First-principles data

At the a search for surface states (r2SCAN) level, SrGeO$_{4}$H$_{2}$ [I$\bar{4}$2d] shows a theoretical extent of unoccupied surface states into the band gap of 0.00 eV, a theoretical energy by which filled surface states extend into the bandgap of 0.67 eV and a theoretical combined extension of occupied and unoccupied surface states into the gap of 0.67 eV.